Simulation summary

## HfZrO4 [Pc], Ta on Hf's site, polar orthorhombic phase, Hf and Zr in alternate (001) planes, charge -2, spin 1/2, about C1 symmetry, nucleus: O with 1 Ta at 2.06 Å, 1 Hf at 2.13 Å and 1 Zr at 2.15 Å, 2.06 Å from the atom with the most spin
hybrid DFT (HSE06) results
remark: this charge is never the stable one
¹⁷O HFC principal value A_ii (lowest in magnitude): 3.47 MHz
intermediate-magnitude principal value of the ¹⁷O hyperfine tensor: 4.46 MHz
largest-magnitude principal value of the ¹⁷O hyperfine tensor: -7.36 MHz
core correction A_1c to the ¹⁷O Fermi-contact hyperfine coupling: 1.85 MHz